First-principles data

Ca₄Zn₃Sn in No. 166, (101̄0) facet, 7.5 Å thick layer
functional: HISS
remark: doubtful: it includes the strain energy of another functional's geometry
surface energy: 0.76 J/m²